DFT results

According to r²SCAN+rVV10, In4Sb3Te (space group P3m1) has an E_form of -0.23 eV per atom.
According to r²SCAN+rVV10, MgAu₂SiS₄ (space group I-42m) has an E_form of -0.56 eV per atom.
According to HSE06 hybrid DFT, NaLiCuPO4 (space group P32) has an E_form of -1.99 eV per atom.
According to r2SCAN meta-GGA, L12 TaCo₃ has an E_form of -0.07 eV per atom.
According to r²SCAN+U, GaVO₄ (space group I-4) has an E_form of -2.22 eV per atom.
According to r2SCAN meta-GGA, Tl₃Ga₅O₁₂ (space group Ia-3d) has an E_form of -1.58 eV per atom.
According to r²SCAN+rVV10, Ac3CuSiSe7 (space group P63) has an E_form of -1.73 eV per atom.
According to r2SCAN meta-GGA, hexagonal WSi₂ has an E_form of -0.24 eV per atom. When WSi2 (I4/mmm) is measured, the formation enthalpy is -91.8 kJ/mol.
According to r2SCAN meta-GGA, Fe₃Al₂Si₃ (space group P-4n2) has an E_form of -0.16 eV per atom.
According to r²SCAN+rVV10, Cs₅YBi₄Te₁₀ (space group C2/m) has an E_form of -0.93 eV per atom.
At the r²SCAN+rVV10 level, Rb₂LaThO₃N (space group Pbcm) shows an E_form of -2.50 eV per atom.
According to r²SCAN+rVV10, In2N (space group P-3m1) has an E_form of 0.09 eV per atom.
At the r²SCAN+rVV10 level, Zn₃BeTe₄ (space group P3m1) shows an E_form of -0.49 eV per atom.
According to OFR2, L21 Fe₂MnSi has an E_form of -0.34 eV per atom.
At the r²SCAN+rVV10 level, CsTi15AlSn4Bi4 (space group Amm2) shows an E_form of -0.33 eV per atom.
According to r²SCAN+rVV10, InHf2ZrS6 (space group Cm) has an E_form of -1.60 eV per atom.
At the r2SCAN meta-GGA level, CsNa₂CaPt₆B₂ (space group P6/mmm) shows an E_form of -0.53 eV per atom.
At the r2SCAN meta-GGA level, Bi₂UO₆ (space group P-3m1) shows an E_form of -2.21 eV per atom.
According to r²SCAN+D4, orthorhombic Bi₂S₃ has an E_form of -0.45 eV per atom. When it is measured, the formation enthalpy is -34.2 kcal/mol, or -0.297 eV/atom (298 K).
At the r2SCAN meta-GGA level, RbRhTe₂ (space group R-3m) shows an E_form of -0.72 eV per atom.
At the r²SCAN+rVV10 level, CsSc₂NbS₄ (space group P2/c) shows an E_form of -1.73 eV per atom.
At the r²SCAN+U+rVV10 level, Ba₂NiF₆ (space group I4/mmm) shows an E_form of -3.60 eV per atom.
At the HSE06 hybrid DFT level, LuCuI₄ (space group Pc) shows an E_form of -1.11 eV per atom.
At the r2SCAN meta-GGA level, Ca₅O₄Te (space group P2₁/m) shows an E_form of -2.79 eV per atom.
At the r2SCAN meta-GGA level, Ruddlesden–Popper NaLaTiO₄ shows an E_form of -3.26 eV per atom.
According to r2SCAN meta-GGA, ZnAl2GeN4 (space group P-42m) has an E_form of -0.95 eV per atom.
At the r2SCAN meta-GGA level, HfWC₂ (space group R-3m) shows an E_form of -0.50 eV per atom.
At the r²SCAN+rVV10 level, Cd31CmPTe23S8 (space group Cm) shows an E_form of -0.59 eV per atom.
At the r2SCAN meta-GGA level, LuScIn₄O₄ (space group R-3m) shows an E_form of -2.15 eV per atom.
At the r2SCAN meta-GGA level, Cd₂TeS (space group Pna2₁) shows an E_form of -0.67 eV per atom.
At the rev-vdW-DF2 level, Ga₄O₅F₂ (space group C2/m) shows an E_form of -2.10 eV per atom.
At the r2SCAN meta-GGA level, pyrochlore In₂Ge₂O₇ shows an E_form of -1.84 eV per atom.